Computed values

gas-phase dissociation HfF4(NCMe) → HfF3(NCMe) + F, NCMe: acetonitrile; CCSD(T)//ωB97X-D3(BJ) (remark: not checked against measurements); bond dissociation energy at 0 K 6.54 eV
the gas-phase dissociation P(NEtMe)2(OH) → P(NEtMe)(OH) + NEtMe; r2SCAN-D4//ωB97X-D3(BJ) (remark: not checked against measurements); bond dissociation energy at 0 K 2.71 eV
gas-phase dissociation La(NH2)(NMe2)2 → La(NH2)(NMe2) + NMe2; ωB97M-V//ωB97X-D3(BJ) (remark: not checked against measurements); bond dissociation energy at 0 K 3.52 eV
gas-phase dissociation Ni(OH)(iPr-amd) → Ni(OH) + iPr-amd, iPr-amd: N,N'-diisopropylacetamidinato; B2GP-PLYP-D3(BJ)//ωB97X-D3(BJ) (remark: not checked against measurements; spin-contaminated; an electronic state is unsure); bond dissociation energy at 0 K 4.31 eV
gas-phase dissociation BMe2(NHtBu) → BMe(NHtBu) + CH3; CCSD(T)//ωB97X-D3(BJ) (remark: not checked against measurements); bond dissociation energy at 0 K 4.29 eV
gas-phase fragmentation TaCl4(Me-amd) → TaCl4 + Me-amd, Me-amd: N,N'-dimethylacetamidinato; PBE0-D3(BJ)//ωB97X-D3(BJ) (remark: not checked against measurements); bond dissociation energy at 0 K 3.99 eV
gas-phase dissociation IrCp(OH2) → Ir(OH2) + Cp; CCSD(T)//ωB97X-D3(BJ) (remark: not checked against measurements; includes a large, rough spin-orbit shift; a ground state's spin is unsure); bond dissociation energy at 0 K 3.59 eV
gas-phase dissociation V(NHMe)4 → V(NHMe)3 + NHMe; ωB97M-V//ωB97X-D3(BJ) (remark: not checked against measurements); bond dissociation energy at 0 K 3.04 eV
the gas-phase dissociation Si(OMe)3(dmae) → Si(OMe)2(dmae) + OCH3, dmae: 2-dimethylaminoethoxo; B2GP-PLYP-D3(BJ)//ωB97X-D3(BJ) (remark: not checked against measurements); bond dissociation energy at 0 K 5.15 eV
the gas-phase dissociation ScCl2(NHtBu) → ScCl2 + NHtBu; r2SCAN-D4//ωB97X-D3(BJ) (remark: not checked against measurements); bond dissociation energy at 0 K 4.12 eV
gas-phase dissociation Mo(CO)5(thf) → Mo(CO)4(thf) + CO, thf: tetrahydrofuran; PBE0-D3(BJ)//ωB97X-D3(BJ) (remark: not checked against measurements); bond dissociation energy at 0 K 1.55 eV
gas-phase dissociation Pt(CO)3(PMe3) → Pt(CO)3 + PMe3; r2SCAN-D4//ωB97X-D3(BJ) (remark: not checked against measurements); bond dissociation energy at 0 K 1.36 eV